DFT results

[r2SCAN+rVV10] Pca2₁ ZrO2 with Sc on 3.12% and V on 3.12% of the cation sites, zero pressure, one Zr30ScVO64 SQS (remark: not checked against measurements): lattice constant a = 5.282 Å, lattice constant b = 5.051 Å, lattice constant c = 5.078 Å
[LC-ωPBE-D3(BJ)/SMD//B3LYP-D4] cleavage of the Si–Si bond in the Si cluster model Si(OH)3-SiH3 by aqueous F⁻, 6 additional explicit H₂O, etchant at 1 mol L⁻¹, associative reaction path (remark: this method missed its lab check): Gibbs energy of the reactant complex relative to the separated reactants (25 °C) = 4.7 kJ/mol, Gibbs energy of the first transition state relative to the separated reactants (Si-F forms, 25 °C) = 34.2 kJ/mol, Gibbs energy of the first intermediate relative to the separated reactants (adduct, 25 °C) = 27.8 kJ/mol, Gibbs energy of the second transition state relative to the separated reactants (Si-Si breaks, 25 °C) = 60.9 kJ/mol, Gibbs energy of the second intermediate relative to the separated reactants (with the bond broken and a new group on the center, 25 °C) = 35.7 kJ/mol, Gibbs energy of the third transition state relative to the separated reactants (H transfer, 25 °C) = 33.0 kJ/mol
[CCSD(T)//ωB97X-D3(BJ)] gaseous Mn(EtCp), name: (ethylcyclopentadienyl)manganese: vertical ionization energy = 6.93 eV, adiabatic ionization energy = 6.65 eV
[PBE0-D3(BJ)] gas-phase reaction Mo(NMe2)5 → MoH(NMe2)4 + MeN=CH2 (remark: not checked against measurements): activation enthalpy at 298 K (one step) = 135.6 kJ/mol, activation entropy at 298 K and 1 bar (one step) = -1 J/(mol K)
[r2SCAN ΔSCF on r2SCAN+rVV10 geometries] (2×2)-O/Ru(0001) (0.25 ML, hcp hollow), O atom (bonded to C and Hf; one of 2 alike) of intact adsorbed Hf(OMe)4, coverage 0.99 × 10¹⁴ cm⁻² (remark: not checked against measurements): core-level O 1s binding-energy shift (relative to O bonded to C and Hf in gaseous Hf(OMe)4, after adding the adsorbate-free surface's work function) = -0.64 eV, initial-state part of the O 1s shift (relative to O bonded to C and Hf in gaseous Hf(OMe)4, after adding the adsorbate-free surface's work function) = 1.02 eV, final-state (screening) part of the O 1s shift (relative to O bonded to C and Hf in gaseous Hf(OMe)4, after adding the adsorbate-free surface's work function) = -1.66 eV
[r2SCAN+rVV10 on r2SCAN geometries] interstitial Ru atom in phosphosilicate glass with P/Si ratio 1/8, charge state 0, averaged over the lowest-energy site in each cell (remark: not checked against measurements; the glass is a bond-switching model): solution energy (against bulk Ru) = 4.20 eV, solution energy (against a free Ru atom) = -2.47 eV
[PBEsol] Pca2₁ Hf0.5Zr0.5O2 with 6.25% Ge on the cation sites, (111) film with εxx = εyy = +1% in the film plane, one Hf15Zr15Ge2O64 SQS supercell, homogeneous reversal, former spacer layers carrying the polarization afterwards and former polar layers acting as spacers (remark: not checked against measurements): energy of the reversed state relative to the start, with the dopants left in place = 0.1 meV per formula unit, spontaneous polarization (half the charge switched along c) = 42.8 μC/cm²
[LAK on r2SCAN geometries] amorphous indium-gallium oxide (1:1 In:Ga), Ga atom (bonded to 4 O; 2.55 Å from the defect) at an O vacancy (charge +2; the missing O was bonded to 1 In and 3 Ga; nearest metals In at 2.0 Å, Ga at 2.3 Å, Ga at 2.5 Å, Ga at 2.6 Å and Ga at 2.9 Å) (remark: such values missed their lab check; a learned potential made the glass; the sign means little, as η is near 1): quadrupole coupling C_Q of ⁷¹Ga = -7.9 MHz